Computed values

r2SCAN+rVV10 predicts that Ba5Pt3Sb [R3m, no. 160] has a mean atomic volume of 37.5 Å3/atom. r2SCAN+rVV10 predicts that Pd5GeTe2 [I4/mmm, no. 139] has a mean atomic volume of 19.0 Å3/atom. r2SCAN gives alpha-Cd3TeO6 a mean atomic volume of 12.6 Å3/atom. r2SCAN+rVV10 gives AlOBr [Pmmn, no. 59] a mean atomic volume of 16.4 Å3/atom.